First-principles data

The etch step *Zr + *OH + HBr(g) → *Zr-Br + H2O(g) (HBr turning OH into H2O; once the site has reacted with 1 HBr) on clean (-111)-oriented slab of monoclinic ZrO2 (1.33 nm² surface cell) was studied in r²SCAN+rVV10, where its length of the new Zr-Br bond in the product equals 2.73 Å.